Computed values

compound & symmetry & theory & calculated least direct gap [eV] \\
\hline
SrFe$_{2}$O$_{4}$ & P2$_{1}$ & r²SCAN+U & 3.51 \\